DFT results

CH3NH2 on Mo(321) by RPBE//rev-vdW-DF2 (remark: the same calculation in rev-vdW-DF2 missed its lab check on binding energies) => free energy of adsorption with harmonic vibrational contributions at 200 °C and 10 Pa 0.43 eV, free energy of adsorption with harmonic vibrational contributions at 300 °C and 10 Pa 0.66 eV, free energy of adsorption with harmonic vibrational contributions at 400 °C and 10 Pa 0.90 eV
ZrCl3 adsorbed on Si-terminated ZrSi2(021) (axes c < a < b) by RPBE//rev-vdW-DF2 (remark: the same calculation in rev-vdW-DF2 missed its lab check on binding energies) => free energy of adsorption with harmonic vibrational contributions at 200 °C and 10 Pa -0.66 eV, free energy of adsorption with harmonic vibrational contributions at 300 °C and 10 Pa -0.39 eV, free energy of adsorption with harmonic vibrational contributions at 400 °C and 10 Pa -0.11 eV
Al(Me-amd)(CH3)2 adsorbed on Cu(111), Me-amd: N,N'-dimethylacetamidinate by rev-vdW-DF2 (remark: this method missed its lab check on binding energies) => free energy of adsorption with harmonic vibrational contributions at 200 °C and 10 Pa 0.67 eV, free energy of adsorption with harmonic vibrational contributions at 300 °C and 10 Pa 1.01 eV, free energy of adsorption with harmonic vibrational contributions at 400 °C and 10 Pa 1.33 eV
atomic F adsorbate/Ir(211) system by optB88-vdW//rev-vdW-DF2 (remark: the same calculation in rev-vdW-DF2 missed its lab check on binding energies) => free energy of adsorption with harmonic vibrational contributions at 200 °C and 10 Pa -3.21 eV, free energy of adsorption with harmonic vibrational contributions at 300 °C and 10 Pa -3.01 eV, free energy of adsorption with harmonic vibrational contributions at 400 °C and 10 Pa -2.80 eV
SiCl3N(CH3)2 on the Co/Si-terminated (110) surface of CoSi2 by r2SCAN+rVV10//rev-vdW-DF2 (remark: the same calculation in rev-vdW-DF2 missed its lab check on binding energies) => free energy of adsorption with harmonic vibrational contributions at 200 °C and 10 Pa 0.54 eV, free energy of adsorption with harmonic vibrational contributions at 300 °C and 10 Pa 0.80 eV, free energy of adsorption with harmonic vibrational contributions at 400 °C and 10 Pa 1.07 eV
cyclic C(CH2CH3)CH2CH2CH2CH adsorbed on the Ru(10-11) surface by rev-vdW-DF2 (remark: this method missed its lab check on binding energies) => free energy of adsorption with harmonic vibrational contributions at 200 °C and 10 Pa -0.41 eV, free energy of adsorption with harmonic vibrational contributions at 300 °C and 10 Pa -0.12 eV, free energy of adsorption with harmonic vibrational contributions at 400 °C and 10 Pa 0.17 eV
chlorine adatom on the aluminum-terminated Al3Ta(110) surface by rev-vdW-DF2 (remark: this method missed its lab check on binding energies) => free energy of adsorption with harmonic vibrational contributions at 200 °C and 10 Pa -2.92 eV, free energy of adsorption with harmonic vibrational contributions at 300 °C and 10 Pa -2.72 eV, free energy of adsorption with harmonic vibrational contributions at 400 °C and 10 Pa -2.52 eV
CH3C(CH2)CH3* on γ-TiAl(110) with Al termination by r2SCAN+rVV10//rev-vdW-DF2 (remark: the same calculation in rev-vdW-DF2 missed its lab check on binding energies; the slab's lower magnetic state isn't used) => free energy of adsorption with harmonic vibrational contributions at 200 °C and 10 Pa 0.60 eV, free energy of adsorption with harmonic vibrational contributions at 300 °C and 10 Pa 0.83 eV, free energy of adsorption with harmonic vibrational contributions at 400 °C and 10 Pa 1.06 eV
atomic Br adsorbed on Mo/Si-terminated tetragonal MoSi2(110) by RPBE//rev-vdW-DF2 (remark: the same calculation in rev-vdW-DF2 missed its lab check on binding energies) => free energy of adsorption with harmonic vibrational contributions at 200 °C and 10 Pa -1.83 eV, free energy of adsorption with harmonic vibrational contributions at 300 °C and 10 Pa -1.63 eV, free energy of adsorption with harmonic vibrational contributions at 400 °C and 10 Pa -1.43 eV
SiHI3 adsorbed on Si-terminated Mo3Si(110) by optB88-vdW//rev-vdW-DF2 (remark: the same calculation in rev-vdW-DF2 missed its lab check on binding energies) => free energy of adsorption with harmonic vibrational contributions at 200 °C and 10 Pa -0.95 eV, free energy of adsorption with harmonic vibrational contributions at 300 °C and 10 Pa -0.69 eV, free energy of adsorption with harmonic vibrational contributions at 400 °C and 10 Pa -0.42 eV
atomic I adsorbed on Sc/Si-terminated ScSi(010) (axes c < a < b) by r2SCAN+rVV10//rev-vdW-DF2 (remark: the same calculation in rev-vdW-DF2 missed its lab check on binding energies; the program warned about an electronic state) => free energy of adsorption with harmonic vibrational contributions at 200 °C and 10 Pa -3.02 eV, free energy of adsorption with harmonic vibrational contributions at 300 °C and 10 Pa -2.82 eV, free energy of adsorption with harmonic vibrational contributions at 400 °C and 10 Pa -2.62 eV
HCN adsorbed on Al/Co-terminated CoAl(110) by optB88-vdW//rev-vdW-DF2 (remark: the same calculation in rev-vdW-DF2 missed its lab check on binding energies) => free energy of adsorption with harmonic vibrational contributions at 200 °C and 10 Pa -0.91 eV, free energy of adsorption with harmonic vibrational contributions at 300 °C and 10 Pa -0.65 eV, free energy of adsorption with harmonic vibrational contributions at 400 °C and 10 Pa -0.39 eV